First-principles data

Task: estimate the PBEsol result for wurtzite ZnO alloyed with Cd at 4.17% of the cation sites (no applied stress, one SQS realization with cell contents Zn46Cd2O48) (remark: not checked against measurements).
Answer: electromechanical coupling coefficient k_t² 7.1 %

Task: estimate the LDA result for wurtzite Al0.67Sc0.33N alloyed with Ga at 8.33% of the cation sites ((0001) film, +3% biaxial strain, one Al28Sc16Ga4N48 SQS) (remark: the same calculation in r2SCAN+rVV10 missed its lab check).
Answer: electromechanical coupling coefficient k_t² 46.6 %

Task: estimate the r²SCAN result for wurtzite AlN doped with Be on 12.5% of cation sites and charge-compensated by vacancies on 4.17% of the N sites (no applied stress, one SQS realization with cell contents Al42Be6N46) (remark: the same calculation in r2SCAN+rVV10 missed its lab check).
Answer: electromechanical coupling coefficient k_t² 6.4 %

Q: What does PBEsol give for Mg/V co-substituted wurtzite AlN with cation-site fractions of 4.17% Mg and 2.08% V (no applied stress, one SQS realization with cell contents Al45Mg2VN48) (remark: the same calculation in r2SCAN+rVV10 missed its lab check)?
A: The electromechanical coupling coefficient k_t² is 8.0 %.

Task: estimate the PBEsol result for Sc-doped wurtzite AlN with Sc on 33.3% of cation sites, confined to alternate (0001) planes (Al32Sc16N48 supercell, cell shape and volume relaxed to zero stress) (remark: the same calculation in r2SCAN+rVV10 missed its lab check).
Answer: electromechanical coupling coefficient k_t² 15.8 %

Q: What does HSE06 give for wurtzite Al0.67Sc0.33N alloyed with Lu at 8.33% of the cation sites (no applied stress, one SQS realization with cell contents Al28Sc16Lu4N48) (remark: the same calculation in r2SCAN+rVV10 missed its lab check)?
A: The electromechanical coupling coefficient k_t² is 23.7 %.

Task: estimate the r²SCAN+rVV10 result for wurtzite Al0.75Sc0.25N with O on 6.25% of the anion sites and compensating vacancies on 2.08% of the cation sites ((0001) film at 0% biaxial strain, one quasi-random Al35Sc12N45O3 cell) (remark: this method missed its lab check).
Answer: electromechanical coupling coefficient k_t² 14.1 %

Q: What does PBEsol give for Li/Si co-substituted wurtzite GaN with cation-site fractions of 8.33% Li and 16.7% Si (no applied stress, one SQS realization with cell contents Ga36Si8Li4N48) (remark: not checked against measurements)?
A: The electromechanical coupling coefficient k_t² is 1.7 %.

Q: What does r²SCAN+rVV10 give for wurtzite AlN alloyed with Y at 8.33% of the cation sites (no applied stress, one SQS realization with cell contents Al44Y4N48) (remark: this method missed its lab check)?
A: The electromechanical coupling coefficient k_t² is 8.9 %.

Q: What does HSE06 give for Be/Sn co-substituted wurtzite GaN with cation-site fractions of 16.7% Be and 16.7% Sn (no applied stress, one SQS realization with cell contents Ga32Be8Sn8N48) (remark: not checked against measurements)?
A: The electromechanical coupling coefficient k_t² is 1.9 %.

Q: What does LDA give for Mg/Mo co-substituted wurtzite GaN with cation-site fractions of 6.25% Mg and 2.08% Mo (no applied stress, one SQS realization with cell contents Ga44Mg3MoN48) (remark: not checked against measurements)?
A: The electromechanical coupling coefficient k_t² is 2.1 %.

Task: estimate the r²SCAN+rVV10 result for Al0.75Sc0.25N:As (wurtzite, 4.17% of anion sites substituted) (no applied stress, one SQS realization with cell contents Al36Sc12N46As2) (remark: this method missed its lab check).
Answer: electromechanical coupling coefficient k_t² 11.6 %

Q: What does r²SCAN+rVV10 give for ZnO:Se (wurtzite, 8.33% of anion sites substituted) (Zn48O44Se4 supercell, cell shape and volume relaxed to zero stress) (remark: not checked against measurements)?
A: The electromechanical coupling coefficient k_t² is 7.3 %.

Task: estimate the r²SCAN+rVV10 result for wurtzite ZnO with Ca on 25% of the cation sites ((0001) film at 0% biaxial strain, one quasi-random Zn36Ca12O48 cell) (remark: not checked against measurements).
Answer: electromechanical coupling coefficient k_t² 21.1 %

Task: estimate the LDA result for Sr/Ge co-substituted wurtzite GaN with cation-site fractions of 25% Sr and 25% Ge (no applied stress, one SQS realization with cell contents Ga24Sr12Ge12N48) (remark: not checked against measurements; the gap is narrow, which makes responses unsure).
Answer: electromechanical coupling coefficient k_t² 2.8 %

Task: estimate the LDA result for wurtzite GaN with B on 8.33% of the cation sites ((0001) film at 0% biaxial strain, one quasi-random Ga44B4N48 cell) (remark: not checked against measurements).
Answer: electromechanical coupling coefficient k_t² 1.1 %

Task: estimate the r²SCAN+rVV10 result for wurtzite AlN with B on 25% of the cation sites, with the dopants confined to every second basal plane (stress-free, Al36B12N48 cell) (remark: this method missed its lab check).
Answer: electromechanical coupling coefficient k_t² 5.9 %

Q: What does r²SCAN give for B/Y co-substituted wurtzite AlN with cation-site fractions of 12.5% B and 12.5% Y (no applied stress, one SQS realization with cell contents Al36B6Y6N48) (remark: the same calculation in r2SCAN+rVV10 missed its lab check)?
A: The electromechanical coupling coefficient k_t² is 8.6 %.

Q: What does r²SCAN give for Mg/Zr co-substituted wurtzite AlN with cation-site fractions of 16.7% Mg and 16.7% Zr ((0001) film, -1% biaxial strain, one Al32Mg8Zr8N48 SQS) (remark: the same calculation in r2SCAN+rVV10 missed its lab check)?
A: The electromechanical coupling coefficient k_t² is 12.4 %.

Task: estimate the r²SCAN result for wurtzite GaN with Sc on 25% of the cation sites ((0001) film at +3% biaxial strain, one quasi-random Ga36Sc12N48 cell) (remark: not checked against measurements).
Answer: electromechanical coupling coefficient k_t² 15.9 %

Task: estimate the LDA result for wurtzite Ga0.75Sc0.25N alloyed with B at 2.08% of the cation sites (no applied stress, one SQS realization with cell contents Ga35Sc12BN48) (remark: not checked against measurements).
Answer: electromechanical coupling coefficient k_t² 7.7 %

Q: What does LDA give for Zn/Zr co-substituted wurtzite AlN with cation-site fractions of 8.33% Zn and 8.33% Zr (no applied stress, one SQS realization with cell contents Al40Zn4Zr4N48) (remark: the same calculation in r2SCAN+rVV10 missed its lab check)?
A: The electromechanical coupling coefficient k_t² is 10.1 %.

Q: What does r²SCAN+rVV10 give for wurtzite GaN with As on 2.08% of the anion sites (stress-free, Ga48N47As cell) (remark: not checked against measurements)?
A: The electromechanical coupling coefficient k_t² is 1.5 %.

Q: What does PBEsol give for wz-GaN with Zr and compensating vacancies on 18.8% and 6.25% of the cation lattice sites, respectively (no applied stress, one SQS realization with cell contents Ga36Zr9N48) (remark: not checked against measurements)?
A: The electromechanical coupling coefficient k_t² is 1.3 %.